Calculated properties

GGA-PBEsol gives MgZnHfTiN4 (P2/m) a volume of 10.4 Å³ per atom.

GGA-PBEsol gives Ag2HgSiS4 (I-42m) a volume of 21.7 Å³ per atom.